La4N2O3 [C2/m] by SevenNet-0+D3(BJ) (machine-learned potential) => bulk modulus B 81 GPa
HfNb5C4 [C2/m] by SevenNet-0 (machine-learned potential) => bulk modulus B 232 GPa